Calculated properties

With r²SCAN on r²SCAN+rVV10 geometries, we obtain for a surface O atom (bonded to Si, and to Mo of the adsorbate; 0.4 Å below the adsorbate-free surface's top heavy atom) beside the adsorbed product of the step O-H* + Mo(NtBu)2(NMe2)2 → O-Mo(NtBu)2(NMe2)* + HNMe2 on α-cristobalite SiO2(101) slab with single (Q3) silanols at a coverage of 4.9 nm⁻² (surface coverage 0.61 nm⁻²) (remark: the product may have lower forms) a ground-state Bader charge of O of -1.43 e and a Q_Bader of O (final state, incl. core-hole charge) of -0.84 e.